{"compound": "K2Cu2GeS4", "space_group": "P2/c, no. 13", "method": "r2SCAN", "NN Ge–S separation [angstrom]": 2.24, "NN Cu–S separation [angstrom]": 2.28, "NN K–S separation [angstrom]": 3.19}
{"compound": "Li4Co3Fe(PO4)4", "space_group": "Pm, no. 6", "method": "r²SCAN+U", "NN P–O separation [angstrom]": 1.52, "NN Fe–O separation [angstrom]": 2.05, "NN Co–O separation [angstrom]": 2.06, "NN Li–O separation [angstrom]": 2.06}
{"compound": "LiLa4PdO8", "space_group": "Cmmm, no. 65", "method": "r2SCAN", "mean atomic volume [Å³ per atom]": 15}
{"compound": "LiUF5", "space_group": "I4_1/a, no. 88", "method": "r²SCAN+U", "site-resolved magnetic moment (U) [μB]": 1.69}
{"compound": "Ba3LaB24", "space_group": "P4/mmm", "method": "r2SCAN", "ρλ along the worst axis [×10⁻¹⁶ Ω m²]": 120}
{"compound": "Zr2Sb", "space_group": "Pnma, no. 62", "method": "r2SCAN", "imaginary part of the dielectric constant due to interband transitions at 0.5 eV": 55, "imaginary part of the dielectric constant due to interband transitions at 0.75 eV": 44, "imaginary part of the dielectric constant due to interband transitions at 1 eV": 31, "imaginary part of the dielectric constant due to interband transitions at 1.25 eV": 27, "imaginary part of the dielectric constant due to interband transitions at 1.5 eV": 23, "imaginary part of the dielectric constant due to interband transitions at 2 eV": 17}
{"compound": "La12Ni6Bi", "space_group": "Im-3", "method": "r2SCAN", "ωp [eV]": 1.94, "root-mean-square Fermi velocity [×10⁵ m/s]": 1.81, "product of resistivity and mean free path [×10⁻¹⁶ Ω m²]": 26.7}
{"compound": "Sr2MnRh3Sn4", "space_group": "P-4m2", "method": "r2SCAN", "highest spin moment in any atom-centred sphere [μB]": 3.96}
{"compound": "FeThF6", "space_group": "I4/mmm, no. 139", "method": "r²SCAN+U", "electron band mass [m_e]": 3.00}
{"compound": "TaSe2", "space_group": "Pm, no. 6", "method": "r²SCAN+rVV10", "n(Ta 5d) per atom summed over filled states": 3.9, "n(Se 4p) per atom summed over filled states": 4.3, "Se 4p-band center vs. VBM (occupied states) [eV]": -2.99}
{"compound": "RbPaI2Br8", "space_group": "P-1", "method": "r²SCAN+rVV10", "mean atomic volume [Å³ per atom]": 37}
{"compound": "ZnSiO3", "space_group": "Ibam, no. 72", "method": "r2SCAN", "density-of-states mass of conduction electrons [m_e]": 0.45, "effective DOS Nc (T = 300 K) [cm⁻³]": 7.5e+18, "gap to the next-higher conduction band [eV]": 2.68, "hole effective mass mp* [m_e]": 9.9, "density of states effective mass of holes [m_e]": 14, "effective density of states for holes at T = 300 K [cm⁻³]": 1.3e+21}
{"compound": "Mg2MnAl3S8", "space_group": "R-3m, no. 166", "method": "r2SCAN", "mean atomic volume [Å³ per atom]": 19}
{"compound": "Hf4C3S", "space_group": "P6_3/mmc, no. 194", "method": "r2SCAN", "ρλ along the worst axis [×10⁻¹⁶ Ω m²]": 33.4}
{"compound": "PrCuSb2", "space_group": "P4/nmm, no. 129", "method": "r2SCAN", "C_abs/V of a small sphere in water (400–700 nm) [μm²/μm³]": 13, "C_abs/V of a small sphere in water (700–1350 nm) [μm²/μm³]": 6.3}
{"compound": "MgIn6Ga8", "space_group": "R-3, no. 148", "method": "r2SCAN", "n(In 5s) per atom summed over filled states": 1.3, "occupied In 5s band center relative to the Fermi level [eV]": -4.51, "n(In 5p) per atom summed over filled states": 1.6, "occupied In 5p band center relative to the Fermi level [eV]": -3.90, "n(Ga 4s) per atom summed over filled states": 1.2, "occupied Ga 4s band center relative to the Fermi level [eV]": -5.84}